DFT results

| Crystal | Space group | Method | Remark | Result | lab value |
|---|---|---|---|---|---|
| Cd deposited on InAs(100) | - | r2SCAN with HSE06 band edges | this method failed a lab check: a barrier's change between two contacts on one III–V crystal; this method failed a lab check: a barrier's change between two nitrides or other such compounds on Si or Ge | φ$_{Bn}$ -0.233 eV; φ$_{Bp}$ 0.483 eV | - |
| BaNbO$_3$(110) (Pm-3m)/Bi(0001) (R-3m) interface | - | r2SCAN+rVV10 | - | work of separation (WoS) 0.487 J/m2; shortest distance across the interface 2.72 Å; work function difference (BaNbO$_3$ minus Bi) -0.754 eV | - |
| PtCoO$_2$(01-12) (R-3m)/ZnS(110) (F-43m) interface, lattice match 3 | - | r2SCAN+rVV10 | this method failed a lab check: work of separation | work of separation (WoS) 0.721 J/m2 | - |
| C49-TiSi2 on BP(110) | - | r2SCAN with HSE06 band edges | this method failed a lab check: a barrier's change between two contacts on one III–V crystal; this method failed a lab check: a barrier's change between two nitrides or other such compounds on Si or Ge | φ$_{Bn}$ 1.17 eV; φ$_{Bp}$ 0.780 eV | - |
| Pnma BaI2(100) on P-31m PbSb2O6(10-12) | - | r2SCAN+rVV10 | - | work of separation (WoS) 0.826 J/m2; shortest distance across the interface 2.66 Å; interfacial dipole 1.10 eV | - |
| Pm-3m PrCd(110) on F-43m BAs(110) | - | r2SCAN+rVV10 with HSE06 band edges | this method failed a lab check: a barrier's change between two metals on one substrate; 4f levels left out | φ$_{Bn}$ 1.42 eV; φ$_{Bp}$ 0.334 eV | - |
| P-421c Pd4Se(100) on F-43m ZnS(110) | - | r2SCAN+rVV10 with HSE06 band edges | this method failed a lab check: a barrier's change between two metals on one substrate | φ$_{Bn}$ 1.69 eV; φ$_{Bp}$ 1.71 eV | - |
| Fm-3m CeO2(111) on C2221 Y3TaO7(110) | - | r2SCAN+rVV10 with HSE06 band edges | - | band offset VBM(CeO$_2$) − VBM(Y$_3$TaO$_7$) 0.0895 eV; band offset CBM(CeO$_2$) − CBM(Y$_3$TaO$_7$) -1.50 eV | - |
| ZrNBr/CdPSe$_3$ heterobilayer | - | r2SCAN+rVV10 with HSE06 band edges | - | band offset CBM(ZrNBr) − CBM(CdPSe$_3$) -0.562 eV | - |
| Cmcm FeAl6(001) on Pna21 ZnSiN2(100) | - | r2SCAN+rVV10 | - | shortest distance across the interface 1.81 Å; interfacial dipole -0.391 eV | - |
| TiSi (titanium silicide) | Cmcm, no. 63 | r²SCAN | - | ΔE$_f$ -0.79 eV/atom | TiSi (orthorhombic, Pnma): formation enthalpy = -39.2 kcal/mol |
| Ti$_3$AlC$_2$(0001) (P6$_3$/mmc)/CaS(100) (Fm-3m) interface | - | r2SCAN+rVV10 | - | shortest distance across the interface 2.59 Å; interfacial dipole 2.60 eV | - |